Computed values

crystal & symmetry & case & observed & method & remark & result \\
\hline
monoclinic GdBiTi2O7 & P2_1, monoclinic & temperature: 300 & - & Boltzmann equation in r2SCAN+U & without scattering by spins & κ_l,avg at room temperature from r²SCAN+U 1.61 W m-1 K-1; lattice thermal conductivity along the least conductive direction at room temperature (BTE, r2SCAN+U) 1.19 W m-1 K-1; ratio of maximum to minimum directional lattice thermal conductivity at room temperature from the Boltzmann transport equation with r2SCAN+U 1.77 \\
cubic nickelous nitrate (Ni(NO3)2) & Pa-3, cubic & temperature: 300 & - & Boltzmann equation in r2SCAN+U & without scattering by spins & κ_l,avg at room temperature from r²SCAN+U 2.03 W m-1 K-1; lattice thermal conductivity along the least conductive direction at room temperature (BTE, r2SCAN+U) 2.03 W m-1 K-1; ratio of maximum to minimum directional lattice thermal conductivity at room temperature from the Boltzmann transport equation with r2SCAN+U 1.00 \\
orthorhombic vanadium(II) oxide (VO) & Cmcm, orthorhombic & temperature: 300 & - & Boltzmann equation in r2SCAN+U & without scattering by spins & κ_l,avg at room temperature from r²SCAN+U 35.3 W m-1 K-1; lattice thermal conductivity along the least conductive direction at room temperature (BTE, r2SCAN+U) 31.58 W m-1 K-1; ratio of maximum to minimum directional lattice thermal conductivity at room temperature from the Boltzmann transport equation with r2SCAN+U 1.29 \\
orthorhombic Sr2WO5 & P2_12_12_1, orthorhombic & temperature: 300 & - & Boltzmann equation in r2SCAN+U & - & κ_l,avg at room temperature from r²SCAN+U 1.09 W m-1 K-1; lattice thermal conductivity along the least conductive direction at room temperature (BTE, r2SCAN+U) 0.85 W m-1 K-1; ratio of maximum to minimum directional lattice thermal conductivity at room temperature from the Boltzmann transport equation with r2SCAN+U 1.73; mean phonon Γ/ω (r2SCAN+U, 300 K) 6.7 %; coherence fraction κ_C/κ_L at room temperature (r2SCAN+U, BTE) 54.78 % \\
Mo2O3 & R-3c & temperature: 300 & - & Boltzmann equation in r2SCAN+U & without scattering by spins & κ_l,avg at room temperature from r²SCAN+U 30.0 W m-1 K-1; lattice thermal conductivity along the least conductive direction at room temperature (BTE, r2SCAN+U) 24.45 W m-1 K-1; ratio of maximum to minimum directional lattice thermal conductivity at room temperature from the Boltzmann transport equation with r2SCAN+U 1.68 \\
Pt2TiO6 & P42/mnm & temperature: 300 & - & Boltzmann equation in r2SCAN+U & - & κ_l,avg at room temperature from r²SCAN+U 30.0 W m-1 K-1; lattice thermal conductivity along the least conductive direction at room temperature (BTE, r2SCAN+U) 26.74 W m-1 K-1; ratio of maximum to minimum directional lattice thermal conductivity at room temperature from the Boltzmann transport equation with r2SCAN+U 1.37; average frequency-normalised phonon broadening at room temperature from r2SCAN+U Boltzmann transport calculations 0.76 %; coherence fraction κ_C/κ_L at room temperature (r2SCAN+U, BTE) 1.13 % \\
Tl4TiSnO6 & P21/m & temperature: 300 & - & Boltzmann equation in r2SCAN+U & - & κ_l,avg at room temperature from r²SCAN+U 0.90 W m-1 K-1; lattice thermal conductivity along the least conductive direction at room temperature (BTE, r2SCAN+U) 0.62 W m-1 K-1; ratio of maximum to minimum directional lattice thermal conductivity at room temperature from the Boltzmann transport equation with r2SCAN+U 2.16; average frequency-normalised phonon broadening at room temperature from r2SCAN+U Boltzmann transport calculations 5.98 %; coherence fraction κ_C/κ_L at room temperature (r2SCAN+U, BTE) 27.99 % \\
monoclinic copper monoxide & C2/c, monoclinic & temperature: 300 & thermal conductivity 17.7 W/(m K) (ceramic, 311 K, bulk density 6.76 g/cm3) & Boltzmann equation in r2SCAN+U & without scattering by spins & κ_l,avg at room temperature from r²SCAN+U 54.2 W m-1 K-1; lattice thermal conductivity along the least conductive direction at room temperature (BTE, r2SCAN+U) 34.52 W m-1 K-1; ratio of maximum to minimum directional lattice thermal conductivity at room temperature from the Boltzmann transport equation with r2SCAN+U 2.01 \\